DFT results

Crystal, Symmetry, Method, Remark, ΔE_mix vs. P3m1 MgZnSe2 and P3m1 CdZnSe2 [meV/atom]
trigonal MgCd2Zn3Se6, P31m, HSE, doubtful: it includes the strain energy of another functional's geometry, -0.619